DFT results

We ran r2SCAN+rVV10 on the reaction Sc* + 3 F* + 2 Si(CH3)3(OCH3)(g) → Sc vacancy + ScF(OCH3)2(g) + 2 SiF(CH3)3(g) at a top Sc atom (originally bonded to 5 F) on 5-coordinated surface site of ScF₃ (100) (periodic surface cell, 1.62 nm² in area) (remark: this method missed its lab check on which materials etch; the vacancy's form may be peculiar to r2SCAN+rVV10) and found that its energy of the overall reaction per atom removed is 5.36 eV.
When the reaction Mg* + 2 Hacac(g) → Mg vacancy holding 2 H + Mg(acac)2(g) at a top Mg atom (originally bonded to 5 O) on adsorbate-free MgO(100) (periodic surface cell, 1.41 nm² in area) is calculated with rev-vdW-DF2//r2SCAN+rVV10 (remark: r2SCAN+rVV10 missed its lab check on which materials etch), the energy of the overall reaction per atom removed is -0.03 eV.
We ran HSE06-D3(BJ)//r2SCAN+rVV10 on the reaction Mg* + 2 F* + CO(g) → Mg vacancy + MgF2(CO)(g) at a top Mg atom (originally bonded to 5 F) on MgF₂(110) facet (periodic surface cell, 1.58 nm² in area) (remark: not checked against measurements) and found that its energy of the overall reaction per atom removed is 5.50 eV.
We ran rev-vdW-DF2//r2SCAN+rVV10 on the reaction Hf* + 4 F* + H2(g) → HfHF3(g) + HF(g) at the added Hf atom (originally bonded to 6 F) on HfF₄(100) + 1 HfF₄ unit (periodic surface cell, 1.52 nm² in area) (remark: r2SCAN+rVV10 missed its lab check on which materials etch) and found that its energy of the overall reaction per atom removed is 3.47 eV.
When the etch reaction CdF2(s) + 2 CH4(g) → Cd(CH3)2(g) + 2 HF(g) of solid CdF₂ (space group Fm-3m) is calculated with ωB97M-V//r2SCAN+rVV10 (remark: only r2SCAN+rVV10 has a lab check's verdict), the energy of the overall reaction per atom removed is 4.58 eV.
We ran rev-vdW-DF2//r2SCAN+rVV10 on the reaction In* + 3 F* + 2 pyridine(g) → In vacancy + InF3(py)2(g) (py = pyridine) at a top In atom (originally bonded to 3 O and 3 F) on fluorinated bixbyite In2O3(111), with 3.4 F per nm² (1.78 nm² cell) (remark: not checked against measurements) and found that its energy of the overall reaction per atom removed is 2.99 eV.
We ran HSE06-D3(BJ)//r2SCAN+rVV10 on the etch reaction NiF2(s) + 2 CH4(g) → Ni(CH3)2(g) + 2 HF(g) of solid NiF₂ (space group P42/mnm) (remark: only r2SCAN+rVV10 has a lab check's verdict; another spin state is close in energy) and found that its energy of the overall reaction per atom removed is 5.87 eV.
We ran RPBE//r2SCAN+rVV10 on the reaction Ti* + 4 F* + 4 HCl(g) → Ti vacancy + TiCl4(g) + 4 HF(g) at a top Ti atom (originally bonded to 4 O and 2 F) on fluorinated anatase TiO2(101), with 10.3 F per nm² (1.16 nm² cell) (remark: r2SCAN+rVV10 missed its lab check on which materials etch) and found that its energy of the overall reaction per atom removed is 2.18 eV.